Simulation summary

| crystal | symmetry | method | result |
|---|---|---|---|
| Ag₃Mg₂Ca | P4/mmm, #123 | HSE12 | elastic stiffness constant C33 70.88 GPa; elastic stiffness constant C44 32.90 GPa; Hill-averaged Poisson ratio 0.316; vL (polycrystal) 3.831 km/s; transverse elastic wave velocity in the polycrystal 1.989 km/s; θD from elastic constants 240.4 K |
| Ti₂VSiC₄ | P3m1, #156 | PBEsol | elastic stiffness constant C33 314.6 GPa; elastic stiffness constant C44 28.48 GPa; Hill-averaged Poisson ratio 0.368; vL (polycrystal) 8.226 km/s; transverse elastic wave velocity in the polycrystal 3.757 km/s; θD from elastic constants 554.5 K |
| FrK2F3 | P-3m1 | SG4 | elastic stiffness constant C33 41.21 GPa; elastic stiffness constant C44 16.32 GPa; Hill-averaged Poisson ratio 0.272; vL (polycrystal) 3.175 km/s; transverse elastic wave velocity in the polycrystal 1.776 km/s; θD from elastic constants 209.3 K |
| Mo₂LaGe₂C | P4/mmm, #123 | PBEsol | elastic stiffness constant C33 271.2 GPa; elastic stiffness constant C44 87.33 GPa; Hill-averaged Poisson ratio 0.254; vL (polycrystal) 6.099 km/s; transverse elastic wave velocity in the polycrystal 3.503 km/s; θD from elastic constants 454.3 K |
| InAgTi₄N₂ | P6̄m2, #187 | PBEsol | elastic stiffness constant C33 270.5 GPa; elastic stiffness constant C44 57.46 GPa; Hill-averaged Poisson ratio 0.280; vL (polycrystal) 6.164 km/s; transverse elastic wave velocity in the polycrystal 3.408 km/s; θD from elastic constants 473.5 K |
| CuZr₆P₂ | P6̄2m, #189 | PBEsol | elastic stiffness constant C33 205.3 GPa; elastic stiffness constant C44 81.57 GPa; Hill-averaged Poisson ratio 0.288; vL (polycrystal) 5.777 km/s; transverse elastic wave velocity in the polycrystal 3.151 km/s; θD from elastic constants 397.1 K |
| Al₃CuNiRu | P4mm, #99 | PBEsol | elastic stiffness constant C33 222.6 GPa; elastic stiffness constant C44 110.7 GPa; intraband plasma frequency ωp (isotropic average) 5.289 eV; ωp (basal plane) 5.551 eV; ωp ∥ c 4.721 eV; direction-averaged ρλ 10.89 10⁻¹⁶ Ω m² |
| Mg3Ir2PtIn3 | P-62m | PBEsol | elastic stiffness constant C33 142.2 GPa; elastic stiffness constant C44 46.98 GPa; Hill-averaged Poisson ratio 0.326; vL (polycrystal) 4.138 km/s; transverse elastic wave velocity in the polycrystal 2.102 km/s; θD from elastic constants 270.5 K |